First-principles data

alpha-NaFeO2-type KBiS2, K on the Bi site (K_Bi)
functional: r2SCAN+rVV10 with HSE06 band edges
remark: further charges may be stable
transition level above valence band (-1/-2): 0.23 eV
transition level below conduction band (-1/-2): 1.91 eV

monoclinic HfO2 (space group P2_1/c, #14), defect pair of O-site S and Hf-site Si (S_O–Si_Hf)
functional: hybrid DFT (HSE06)
remark: some electrons of S_O–Si_Hf(-2) may be the host's own; a level of S_O–Si_Hf may be missing
metastable transition level above valence band (-1/-2): 5.27 eV
metastable transition level below conduction band (-1/-2): 0.41 eV

GaAl3Sb4 (100) (space group P-43m, #215), terminated by half a plane of Al, with 2 Sb beneath
functional: r2SCAN+rVV10
surface energy: 1.00 J/m²

Fe2Rh4ZnGa (101) (space group P4/mmm, #123), terminated by half a plane of ZnGa, with 2 Rh beneath
functional: DFT (r2SCAN)
tensile surface stress averaged over directions: 2.0 N/m

Sr2ScO3F (100) (space group P4/nmm, #129), Sr2ScO3F-terminated, with Sr2ScO3F beneath
functional: DFT (r2SCAN)
outer atoms move out from slab middle (Sc): -0.05 Å
outer atoms move out from slab middle (F): -0.47 Å

ZrBe2 (space group P6/mmm, #191), dilute Si solute
functional: DFT (r2SCAN)
remark: it replaces Be; with a chemical potential of -0.31 eV for the replaced atom
heat of solution from its element: -2.39 eV

LaB3O6 (space group C2/c, #15), vacancy on the O sublattice (V_O), Wyckoff position 8f (0.11, 0.11, 0.72), at the chemical potential limit most favorable to the defect
functional: r2SCAN with HSE06 band edges
remark: further charges may be stable
formation energy with Fermi level at valence band top (charge +2): -5.77 eV
formation energy with Fermi level at valence band top (charge +1): -1.28 eV
formation energy with Fermi level at valence band top (charge 0): 1.93 eV

Zn5SeS4 (space group I-4m2, #119), S-site F (F_S), Wyckoff 4f, x = 0, y = 0.5, z = 0.05, most favourable chemical potentials for this defect
functional: r2SCAN with HSE06 band edges
formation energy with Fermi level in mid gap: 1.03 eV

LaAsO (space group P21/m), (100) surface, ending in La over O
functional: DFT (r2SCAN)
tensile surface stress averaged over directions: 0.5 N/m

Sb1.75Rh0.25Te3 (space group R-3m, #166), random alloy
functional: r2SCAN+rVV10
volume: 31.7 Å³ per atom

NaSr2OsO6 (010) (space group P2_1/c, #14), O-terminated, with O beneath
functional: DFT (r2SCAN)
outer atoms move out from slab middle (O): -0.32 Å

Ho2Zn17 (space group R-3m), (10-11) surface, ending in Zn over 4 Zn
functional: DFT (r2SCAN)
work function: 4.44 eV